Computed values

| Compound | Symmetry | Case | Method | Remark | Result |
|---|---|---|---|---|---|
| orthorhombic copper germanate | - | +1% biaxial strain in the (001) plane, other dimensions held | MGGAC | not the ground state | magnetic moment 0.2 μB/atom |
| NiAl7 | C2/m | - | r²SCAN | - | density of states within about 0.2 eV of the Fermi level 0.357 states/eV per atom |